r2SCAN+rVV10 predicts that P63/mmc Co (0001)/Fm-3m MgO (100) has a minimum interfacial distance of 2.30 Å and an interface dipole potential step ΔV of 1.90 eV.

r2SCAN+rVV10 gives R-3m As (0001)/Cmcm BaCu4S3 (010) a minimum interfacial distance of 3.37 Å and an interface dipole potential step ΔV of 2.03 eV.

r2SCAN+rVV10 gives I4/mcm W2B (101)/R-3m BaSiF6 (11-20) a minimum interfacial distance of 2.23 Å and an interface dipole potential step ΔV of 0.769 eV.

r2SCAN+rVV10 gives Fm-3m Cu (111)/P-3m1 SnS2 (0001) a minimum interfacial distance of 2.18 Å and an interface dipole potential step ΔV of -0.221 eV.

r2SCAN+rVV10 predicts that Fm-3m Cu (111)/Cmce BaB2Se6 (001), coincidence cell 2 has a minimum interfacial distance of 2.36 Å and an interface dipole potential step ΔV of 0.488 eV.

r2SCAN+rVV10 predicts that Fm-3m TiN (100)/Ibam SiS2 (110) has a minimum interfacial distance of 2.69 Å and an interface dipole potential step ΔV of -0.451 eV.

r2SCAN+rVV10 gives Pm-3m YbPd (110)/F-43m CdS (110) a minimum interfacial distance of 2.47 Å and an interface dipole potential step ΔV of -1.25 eV.

r2SCAN+rVV10 gives Fddd BaAu2P4 (001)/P-3m1 La2O2S (0001) a minimum interfacial distance of 1.68 Å.

r2SCAN+rVV10 predicts that P-3m1 Sb2Te (0001)/F-43m GaSb (111)A has a minimum interfacial distance of 2.71 Å.

r2SCAN+rVV10 predicts that Pbam Ru5Si3 (010)/P-4m2 Si3Ge (112) [diamond structure (110)] has a minimum interfacial distance of 2.24 Å and an interface dipole potential step ΔV of -0.314 eV.

r2SCAN+rVV10 predicts that Pm-3m PdCu3(100) on Cmcm TaB(010) has a minimum interfacial distance of 2.52 Å.

r2SCAN+rVV10 gives P6/mmm TaB2 (10-12)/Fdd2 Sr3As4 (010) a minimum interfacial distance of 2.47 Å and an interface dipole potential step ΔV of 1.01 eV.